Relaxed structures from a DFT study of these cases:
- cleavage on the (211) plane of Rh (Fm-3m)
- the (211) surface of Rh (Fm-3m); cut between atomic planes 0.78 Å apart

They can include metastable forms, forms that only their symmetry keeps from distorting, and reference structures, such as a clean host or a free molecule. Many lattices were held, and may come from another functional. Learned potentials proposed many of the starting structures, and made any amorphous part.

A slab (20 Rh atoms), relaxed in r2SCAN with the first 6 atoms held:
20
Lattice="2.6871 0 0 0 6.5821 0 0 0 27.2" pbc="T T F"
Rh 0 2.195 11.68
Rh 1.344 0.001 12.456
Rh 0 4.389 13.232
Rh 1.344 2.195 14.007
Rh 0 0.001 14.783
Rh 1.344 4.389 15.559
Rh 1.344 4.326 6.392
Rh 0 2.18 7.109
Rh 1.344 0.01 7.756
Rh 0 4.387 8.604
Rh 1.344 2.164 9.396
Rh 0 6.567 10.117
Rh 1.344 4.394 10.898
Rh 0 2.19 16.341
Rh 1.344 0.017 17.122
Rh 0 4.42 17.843
Rh 1.344 2.197 18.635
Rh 0 6.574 19.483
Rh 1.344 4.404 20.13
Rh 0 2.258 20.847
